Crystal, Symmetry, Functional, Density of states within about 0.2 eV of the Fermi energy [states/eV per atom]
Pb2ZrTaO6, P4/mmm, LDA, 0.445